Computed values

Q: What does PBEsol on HSE06 geometries give for a manganese–vacancy defect pair (Mn_{Ga}–Va_{Ga}) in GaN (charge -2, spin 3/2, about Cs symmetry, nucleus: Ga with 4 N at 1.94 to 1.96 Å, 3.18 Å from the atom with the most spin) (remark: may be spin-contaminated; the isotropic part lacks core polarization)?
A: The A_iso(⁶⁹Ga) is 16.5 MHz and the axial hyperfine coupling constant b of ⁶⁹Ga (with A∥ = a + 2b) is 0.67 MHz.

Q: What does r2SCAN on HSE06 geometries give for a substitutional beryllium impurity at the gallium site (Be_{Ga}) in beta-Ga2O3 (C2/m, monoclinic) (charge 0, spin 1/2, on the Ga site with 4 O at a mean 1.84 Å, about Cs symmetry, nucleus: Ga with 6 O at 1.92 to 2.09 Å, 2.09 Å from the atom with the most spin, mean of 2 alike) (remark: the isotropic part lacks core polarization; in a test radical the isotropic part was over 25% off the all-electron value)?
A: The A_iso(⁶⁹Ga) is -51.9 MHz and the axial hyperfine coupling constant b of ⁶⁹Ga (with A∥ = a + 2b) is -1.17 MHz.

Q: What does HSE give for a sulfur–vacancy defect pair (S_{As}–Va_{Ga}) in GaAs (charge 0, spin 1, about Cs symmetry, nucleus: Ga with 4 As at 2.44 to 2.47 Å, 2.44 Å from the atom with the most spin, mean of 2 alike) (remark: the ground state is unsure; the isotropic part lacks core polarization)?
A: The A_iso(⁶⁹Ga) is -25.1 MHz and the axial hyperfine coupling constant b of ⁶⁹Ga (with A∥ = a + 2b) is 1.87 MHz.